First-principles data

Mg₂IrAl₃ (P6₃/mmc, hexagonal) was studied in r2SCAN meta-GGA, where its electrons per atom (filled shells, Ir 5d) equals 8.4, its band centre from the Fermi level (filled shells, Ir 5d) equals -2.97 eV, its electrons per atom (filled shells, Al 3p) equals 2.7 and its band centre from the Fermi level (filled shells, Al 3p) equals -3.73 eV.
Within r2SCAN meta-GGA, LaNiCuGaSn (P4/nmm, tetragonal) is found to have an electrons per atom (filled shells, Sn 5s) of 1.4, a band centre from the Fermi level (filled shells, Sn 5s) of -7.59 eV, an electrons per atom (filled shells, Sn 5p) of 3.1 and a band centre from the Fermi level (filled shells, Sn 5p) of -2.53 eV.
LiRuO₂ (Pnnm, orthorhombic) was studied in r2SCAN meta-GGA, where its electrons per atom (filled shells, Ru 4d) equals 6.4, its band centre from the Fermi level (filled shells, Ru 4d) equals -3.08 eV, its electrons per atom (filled shells, O 2p) equals 5.0 and its band centre from the Fermi level (filled shells, O 2p) equals -5.38 eV.
CsSr(CO₃)₂ (C2/c, monoclinic) was studied in r2SCAN meta-GGA, where its electrons per atom (filled shells, Cs 5p) equals 6.0, its band centre from the Fermi level (filled shells, Cs 5p) equals -6.29 eV, its electrons per atom (filled shells, C 2p) equals 1.3, its band centre from the Fermi level (filled shells, C 2p) equals -5.92 eV, its electrons per atom (filled shells, O 2p) equals 4.7 and its band centre from the Fermi level (filled shells, O 2p) equals -3.15 eV.
W2MoTe4Se2 (P3m1) was studied in r²SCAN+rVV10, where its electrons per atom (filled shells, Te 5p) equals 4.1, its band centre from the valence band top (filled shells, Te 5p) equals -3.32 eV, its electrons per atom (filled shells, Se 4p) equals 4.2 and its band centre from the valence band top (filled shells, Se 4p) equals -3.85 eV.
Y₅Al₂As (I4/mcm, tetragonal) was studied in r2SCAN meta-GGA, where its electrons per atom (filled shells, As 4p) equals 3.9 and its band centre from the Fermi level (filled shells, As 4p) equals -3.26 eV.
MnAlGeO₅ (Pnnm, orthorhombic) was studied in r²SCAN+U, where its electrons per atom (filled shells, Ge 4p) equals 1.0, its band centre from the valence band top (filled shells, Ge 4p) equals -4.97 eV, its electrons per atom (filled shells, O 2p) equals 5.1 and its band centre from the valence band top (filled shells, O 2p) equals -3.32 eV.
La₃FeSiS₇ (P6₃, hexagonal) was studied in r2SCAN meta-GGA, where its electrons per atom (filled shells, La 5d) equals 1.7, its electrons per atom (filled shells, La 4f) equals 0.2, its band centre from the valence band top (filled shells, La 4f) equals -2.92 eV, its electrons per atom (filled shells, Fe 3d) equals 6.7, its band centre from the valence band top (filled shells, Fe 3d) equals -2.06 eV and its electrons per atom (filled shells, Si 3p) equals 2.1.
Ba₂CuGe (R3m, rhombohedral) was studied in r²SCAN+rVV10, where its electrons per atom (filled shells, Ge 4p) equals 4.1 and its band centre from the Fermi level (filled shells, Ge 4p) equals -1.86 eV.
BiRhTe (Pmn2₁, orthorhombic) was studied in r2SCAN meta-GGA, where its electrons per atom (filled shells, Te 5s) equals 1.8, its band centre from the Fermi level (filled shells, Te 5s) equals -11.96 eV, its electrons per atom (filled shells, Te 5p) equals 4.1 and its band centre from the Fermi level (filled shells, Te 5p) equals -3.75 eV.
Within r²SCAN+rVV10, BaLaCuTe2Se (Cmcm) is found to have an electrons per atom (filled shells, Ba 5p) of 6.0, a band centre from the valence band top (filled shells, Ba 5p) of -13.24 eV, an electrons per atom (filled shells, La 5d) of 2.0, an electrons per atom (filled shells, La 4f) of 0.2, a band centre from the valence band top (filled shells, La 4f) of -1.27 eV and an electrons per atom (filled shells, Cu 3d) of 9.8.
ScZrP (P6̄2m, hexagonal) was studied in r2SCAN meta-GGA, where its electrons per atom (filled shells, Sc 3d) equals 2.0, its band centre from the Fermi level (filled shells, Sc 3d) equals -1.71 eV, its electrons per atom (filled shells, Zr 4d) equals 3.2, its band centre from the Fermi level (filled shells, Zr 4d) equals -1.65 eV, its electrons per atom (filled shells, P 3p) equals 3.8 and its band centre from the Fermi level (filled shells, P 3p) equals -3.77 eV.
Within r²SCAN+rVV10, HfSnSe₄ (C2/m, monoclinic) is found to have an electrons per atom (filled shells, Hf 5d) of 2.5, an electrons per atom (filled shells, Sn 5s) of 1.3, a band centre from the Fermi level (filled shells, Sn 5s) of -7.72 eV, an electrons per atom (filled shells, Sn 5p) of 2.0, an electrons per atom (filled shells, Se 4p) of 4.5 and a band centre from the Fermi level (filled shells, Se 4p) of -2.20 eV.
La₂CoCuAg (P2₁/m, monoclinic) was studied in r2SCAN meta-GGA, where its electrons per atom (filled shells, Cu 3d) equals 9.7, its band centre from the Fermi level (filled shells, Cu 3d) equals -3.17 eV, its electrons per atom (filled shells, Ag 4d) equals 9.8 and its band centre from the Fermi level (filled shells, Ag 4d) equals -5.13 eV.
Co₂NpCl₈ (C2/c, monoclinic) was studied in r²SCAN+U+rVV10, where its electrons per atom (filled shells, Co 3d) equals 7.2, its band centre from the valence band top (filled shells, Co 3d) equals -3.23 eV, its electrons per atom (filled shells, Np 6d) equals 2.1, its electrons per atom (filled shells, Np 5f) equals 3.8, its band centre from the valence band top (filled shells, Np 5f) equals -0.65 eV and its electrons per atom (filled shells, Cl 3p) equals 5.4.
Within r2SCAN meta-GGA, Ca₃Sn₁₃ (Amm2, orthorhombic) is found to have an electrons per atom (filled shells, Sn 5s) of 1.7, a band centre from the Fermi level (filled shells, Sn 5s) of -6.77 eV, an electrons per atom (filled shells, Sn 5p) of 2.6 and a band centre from the Fermi level (filled shells, Sn 5p) of -2.99 eV.
La₅As₂O₁₀Cl (C2/m, monoclinic) was studied in r2SCAN meta-GGA, where its electrons per atom (filled shells, La 5d) equals 1.1, its band centre from the valence band top (filled shells, La 5d) equals -2.50 eV, its electrons per atom (filled shells, La 4f) equals 0.2, its band centre from the valence band top (filled shells, La 4f) equals -1.60 eV, its electrons per atom (filled shells, As 4s) equals 1.3 and its band centre from the valence band top (filled shells, As 4s) equals -6.79 eV.
Mn₃Pd₂Au₄ (P1̄, triclinic) was studied in r2SCAN meta-GGA, where its electrons per atom (filled shells, Mn 3d) equals 5.4, its band centre from the Fermi level (filled shells, Mn 3d) equals -3.45 eV, its electrons per atom (filled shells, Pd 4d) equals 9.5, its band centre from the Fermi level (filled shells, Pd 4d) equals -2.77 eV, its electrons per atom (filled shells, Au 5d) equals 9.7 and its band centre from the Fermi level (filled shells, Au 5d) equals -4.86 eV.
Within r²SCAN+rVV10, Ba₃CeSe₇ (Imm2, orthorhombic) is found to have an electrons per atom (filled shells, Ba 5p) of 6.0, a band centre from the valence band top (filled shells, Ba 5p) of -12.20 eV, an electrons per atom (filled shells, Ce 5d) of 2.2, an electrons per atom (filled shells, Ce 4f) of 1.1, a band centre from the valence band top (filled shells, Ce 4f) of -0.63 eV and an electrons per atom (filled shells, Se 4p) of 4.8.
Within r2SCAN meta-GGA, La₃Ru₂Au (P4/mmm, tetragonal) is found to have an electrons per atom (filled shells, La 5d) of 2.2, a band centre from the Fermi level (filled shells, La 5d) of -2.21 eV, an electrons per atom (filled shells, La 4f) of 0.2, a band centre from the Fermi level (filled shells, La 4f) of -1.56 eV, an electrons per atom (filled shells, Ru 4d) of 7.4 and a band centre from the Fermi level (filled shells, Ru 4d) of -1.66 eV.
ThPu₂Se₃ (C2/m, monoclinic) was studied in r²SCAN+rVV10, where its electrons per atom (filled shells, Th 6d) equals 2.7, its electrons per atom (filled shells, Th 5f) equals 0.6, its band centre from the Fermi level (filled shells, Th 5f) equals -2.00 eV, its electrons per atom (filled shells, Pu 6d) equals 2.2, its electrons per atom (filled shells, Pu 5f) equals 5.6 and its band centre from the Fermi level (filled shells, Pu 5f) equals -0.97 eV.
LaPt₃Zn₂ (P6/mmm, hexagonal) was studied in r2SCAN meta-GGA, where its electrons per atom (filled shells, La 5d) equals 2.2, its band centre from the Fermi level (filled shells, La 5d) equals -3.23 eV, its electrons per atom (filled shells, La 4f) equals 0.2, its band centre from the Fermi level (filled shells, La 4f) equals -2.40 eV, its electrons per atom (filled shells, Pt 5d) equals 9.1 and its band centre from the Fermi level (filled shells, Pt 5d) equals -3.52 eV.
Au₂SnBi (R3m, rhombohedral) was studied in r²SCAN+rVV10, where its electrons per atom (filled shells, Bi 6s) equals 1.9, its band centre from the Fermi level (filled shells, Bi 6s) equals -10.97 eV, its electrons per atom (filled shells, Bi 6p) equals 3.2 and its band centre from the Fermi level (filled shells, Bi 6p) equals -3.25 eV.
Within r2SCAN meta-GGA, Ba2Pt4InGe3 (P-4m2) is found to have an electrons per atom (filled shells, Ba 5p) of 6.0, a band centre from the Fermi level (filled shells, Ba 5p) of -13.24 eV, an electrons per atom (filled shells, Pt 5d) of 9.1, a band centre from the Fermi level (filled shells, Pt 5d) of -3.36 eV, an electrons per atom (filled shells, In 5s) of 1.3 and a band centre from the Fermi level (filled shells, In 5s) of -5.64 eV.